| crystal | symmetry | functional | Be K-edge linear dichroism [Mb] | energy of the first Be K-edge peak below the conduction band minimum (BSE) [eV] |
|---|---|---|---|---|
| ScBe3As3 | R-3 | BSE on r2SCAN | 2.22 | -3.0 |